Computed values

InGaZnO4 (amorphous, low density, 5.24 g/cm³), O atom (neighbours Zn at 1.91 Å (which has 3 O), Ga at 1.91 Å (3 O), Zn at 1.92 Å (4 O), Zn at 2.11 Å (4 O); 2.74 Å from the defect) at an O vacancy (charge 0; the missing O was bonded to 1 In, 1 Ga and 1 Zn; nearest metals In at 1.4 Å, Ga at 1.4 Å, Zn at 2.6 Å, Zn at 3.4 Å and Zn at 3.5 Å) | r2SCAN (remark: such values missed their lab check; a learned potential made the glass) | ¹⁷O C_Q -2.01 MHz | quadrupole asymmetry parameter η 0.72